Compound & Space group & Case & Theory & Result & experimental value \\
\hline
Ta5Ge3 & I4/mcm & - & r2SCAN & degree of current spin polarization (negative when minority-spin dominated) 0.0 %; minimum plasma energy ħω_p over all directions 2.27 eV; ħω_p (largest principal component) 2.87 eV; product of bulk resistivity and electron mean free path 27.5 10⁻¹⁶ Ω m²; ρ × λ (best axis) 23.7 10⁻¹⁶ Ω m²; highest ρλ among the transport axes 29.9 10⁻¹⁶ Ω m² & - \\
Al2 B2 Na2 O7 & C2, No. 5 & - & r2SCAN & net magnetization 0.00 μ_B/atom & - \\
LiFeO2 & Fd-3m & - & HSE06 & heat of formation -1.90 eV/atom & LiFeO2 (cubic, Fm-3m): formation enthalpy = -769 kJ/mol (298 K) \\
cubic Cs$_2$NaLaBr$_6$ & - & - & PBEsol & calculated E$_g$ (direct) 4.10 eV & - \\
Cu1 Se1 & Pmmn, No. 59 & - & r²SCAN+rVV10 & heat of formation -0.08 eV/atom & Cu1 Se1 (P63/mmc): formation enthalpy = -39.5 kJ/mol, or -0.205 eV/atom (298 K) \\
Ca2SnO4 & Pbam & gap: HSE06, wavelength: 589, thickness: 500 & an independent-particle absorption spectrum (r²SCAN, shifted to HSE06's gap) & calculated optical absorption edge minus bandgap 0.18 eV; polarization anisotropy of the absorption onset 0.20 eV; optical absorption coefficient α at 589 nm 0.00 per μm; theoretical maximum solar cell efficiency for a film 500 nm thick 0.0 %; refractive index at 589 nm 1.90; Δn(589 nm) 0.035 & - \\
K1 La1 S2 & R$\bar{3}$m, No. 166 & - & r2SCAN & heat of formation -2.20 eV/atom & - \\
SrLaO2 & P4/nmm & - & phonons alone in PBEsol, at 300 K & electron MFP at 300 K 8.7 nm & - \\
Ge1 Ir1 Li4 & Immm, No. 71 & - & r2SCAN & mean atomic volume 13.6 Å3/atom & - \\
Li10Hf2MoN8 & P21 & - & r2SCAN & heat of formation -1.05 eV/atom & - \\
Ac1 Ga2 Rh3 & P6/mmm, No. 191 & - & r²SCAN+rVV10 & ρ$_{calc}$ 10.50 g/cm³; signed distance to the hull of all other phases (positive above) -109 meV per atom; atomisation energy per atom 5.42 eV/atom; density of states at the Fermi level 0.52 per eV per atom & - \\
Cl2 Mo1 O2 & Fmm2, No. 42 & - & r²SCAN+rVV10 & ρ$_{calc}$ 3.17 g/cm³; signed distance to the hull of all other phases (positive above) -36 meV per atom; atomisation energy per atom 4.52 eV/atom & Cl2 Mo1 O2 (phase not stated): density = 3.31 g/cm³ (290 K) \\